Rb2AgFeCl6 (Fm-3m)
functional: r2SCAN+U+rVV10
magnetic moment per atom: 0.0 μB/atom

tetragonal TaRbN2Br6 (I-4m2)
functional: r2SCAN+rVV10
magnetic moment per atom: 0.0 μB/atom

orthorhombic AlPt2 (Pnma)
functional: r2SCAN meta-GGA
mass per unit volume: 15.82 g/cc
E_compound − E_competing phases: -11 meV/atom
energy of cohesion: 5.89 eV/atom
DOS at the Fermi level: 0.36 per eV per atom

orthorhombic potassium metatantalate (Ima2), compare: structure
functional: LDA against the same structure
ΔE (LDA) relative to the lower-lying structure reported for this attempt: 114 meV/atom

monoclinic WCoLiCl6 (P2)
functional: r2SCAN+U
E_form: -1.2 eV/atom

trigonal V2Ni3S6 (P-31m)
functional: r2SCAN meta-GGA
mass per unit volume: 4.67 g/cc
energy of cohesion: 4.53 eV/atom
DOS at the Fermi level: 0.132 per eV per atom

PtAlO2 (R-3m)
functional: DFT (PBE)
volume per atom: 11 A^3/atom

SrCa2F6 (Immm)
functional: HSE06 hybrid DFT
computed Eg: 9.3 eV